Ti2CuZn5 [I4/mmm]
functional: DFT-r2SCAN
wavelength (dip in reflectance): 660 nm
reflectance (dip in reflectance): 50 %

LaPdGe [#187]
functional: DFT-r2SCAN
interband ε2 (0.5 eV): 54
interband ε2 (0.75 eV): 23
interband ε2 (1 eV): 27
interband ε2 (1.25 eV): 27
interband ε2 (1.5 eV): 22
interband ε2 (2 eV): 10

Sr2Cu6As3 [#189]
functional: DFT-r2SCAN
interband ε2 (0.5 eV): 6.5
interband ε2 (0.75 eV): 9.0
interband ε2 (1 eV): 10
interband ε2 (1.25 eV): 11
interband ε2 (1.5 eV): 14
interband ε2 (2 eV): 13

CdSn4(PO4)6 [#148], Sn-119 Mossbauer data
functional: DFT-r2SCAN
mean isomer shift against CaSnO3 or SnO2: -0.29 mm/s

MgRuZn3 [#10]
functional: DFT-r2SCAN
mean Bader basin volume (Mg): 5.4 Å³
mean Bader basin volume (Ru): 20.9 Å³
mean Bader basin volume (Zn): 15.4 Å³

K3Pa2NpN6 [#12]
functional: DFT-r2SCAN
nearest neighbours (Np–N): 2.24 Å
nearest neighbours (Pa–N): 2.27 Å
nearest neighbours (K–N): 2.96 Å

CsCaHgCl5 [#15]
functional: r2SCAN+rVV10
quadrupole coupling size (Ca): 2.67 MHz
highest NQR line (Ca): 0.565 MHz

Ag2MgCr2O8 [#38]
functional: r2SCAN shifted to the HSE06 gap
refractive index at long wavelengths: 2.32
electronic permittivity: 5.37
refractive index at 589 nm: 2.57
birefringence at long wavelengths: 0.182
birefringence at 589 nm: 0.279
onset of direct absorption at 1 per μm: 2.52 eV

HfZr2 [#63]
functional: DFT-r2SCAN
states at Fermi level with spin-orbit coupling: 0.70 per eV per atom
cohesive energy with spin-orbit coupling: 5.73 eV/atom

MgSnSb [P21/m]
functional: r2SCAN+rVV10
reflectance (450 nm): 57 %
reflectance (550 nm): 52 %
reflectance (633 nm): 47 %
reflectance (650 nm): 47 %

HfZr6In [#123]
functional: DFT-r2SCAN
bulk modulus: 96 GPa

Ca6Co(CN2)2N3 [P21212]
functional: DFT-r2SCAN
nearest neighbours (C–N): 1.23 Å
nearest neighbours (Co–N): 1.82 Å
nearest neighbours (Ca–N): 2.34 Å

Ba4CuAu3 [#25]
functional: DFT-r2SCAN
volume: 34 Å³/atom

YRu2P2 [I4/mmm]
functional: DFT-r2SCAN
electrons per atom (filled shells, Y 4d): 2.1
band centre from the Fermi level (filled shells, Y 4d): -3.32 eV
electrons per atom (filled shells, Ru 4d): 7.4
band centre from the Fermi level (filled shells, Ru 4d): -3.29 eV
electrons per atom (filled shells, P 3p): 3.4
band centre from the Fermi level (filled shells, P 3p): -5.55 eV

Sc6NiCu [#139]
functional: DFT-r2SCAN
volume: 21 Å³/atom

Pt3AuZn6 [P21/m]
functional: DFT-r2SCAN
volume: 14 Å³/atom

Co3Ga4 [R-3m]
functional: DFT-r2SCAN
states at the Fermi level: 0.62 per eV per atom

Au5Zn2Al [#55]
functional: DFT-r2SCAN
permittivity at 633 nm (ε1): -17
permittivity at 633 nm (ε2): 18

CsBa2SnS4Cl [#140]
functional: r2SCAN+rVV10
nearest neighbours (Sn–S): 2.39 Å
nearest neighbours (Ba–S): 3.10 Å
nearest neighbours (Ba–Cl): 3.27 Å
nearest neighbours (Cs–Cl): 3.55 Å

CoInTaSe3 [#11]
functional: DFT-r2SCAN
electrons per atom (filled shells, Co 3d): 7.8
band centre from the Fermi level (filled shells, Co 3d): -2.36 eV
electrons per atom (filled shells, In 5s): 1.8
band centre from the Fermi level (filled shells, In 5s): -4.19 eV
electrons per atom (filled shells, In 5p): 1.1
electrons per atom (filled shells, Ta 5d): 3.9

C16H15N3O4 [#2]
functional: r2SCAN+rVV10
electron density of states mass: 6.8 m_e
effective density of conduction states at 300 K: 4.5e+20 per cm³
distance to the next conduction band: 0.02 eV
hole mass: 16 m_e
hole density of states mass: 11 m_e
effective density of valence states at 300 K: 9.6e+20 per cm³

NaHg2IO6 [#148]
functional: DFT-r2SCAN
volume: 13 Å³/atom

Be3AlH9 [#9]
functional: DFT-r2SCAN
mean electron effective mass: 0.56 m_e

Pd2CuGa [I4/mmm]
functional: DFT-r2SCAN
permittivity at 633 nm (ε1): -5.7
permittivity at 633 nm (ε2): 15

Cu2IrGa [#123]
functional: DFT-r2SCAN
elastic constant (C11): 282 GPa
elastic constant (C12): 188 GPa
elastic constant (C13): 151 GPa
elastic constant (C33): 274 GPa
elastic constant (C44): 105 GPa
elastic constant (C66): 111 GPa

HfVIr [Imma]
functional: DFT-r2SCAN
plasma frequency: 4.17 eV
rms Fermi velocity: 4.35 ×10⁵ m/s
resistivity times mean free path: 12.6 ×10⁻¹⁶ Ω m²
lowest plasma frequency: 3.59 eV
highest plasma frequency: 4.68 eV
resistivity times mean free path along best axis: 9.82 ×10⁻¹⁶ Ω m²

CsNaZn2P2 [#164]
functional: DFT-r2SCAN
distance to the next valence band: 0.00 eV

YAg3Al2 [#65]
functional: DFT-r2SCAN
nearest neighbours (Al–Al): 2.68 Å
nearest neighbours (Ag–Al): 2.70 Å
nearest neighbours (Y–Ag): 3.07 Å

Ti2Pd2InSb [#122]
functional: DFT-r2SCAN
formation energy: -0.6 eV/atom

Bi2MgO5 [#61]
functional: DFT-r2SCAN
mean electron effective mass: 0.47 m_e

NaLiCu2O4 [Cm]
functional: r2SCAN shifted to the HSE06 gap
refractive index at 589 nm (at 50° from c): 1.68
refractive index at 589 nm (at 16° from a): 2.35
refractive index at 589 nm (along b): 2.69

Sc6Mo7 [#166]
functional: DFT-r2SCAN
mean Bader charge (Sc): 1.28 e
mean Bader charge (Mo): -1.10 e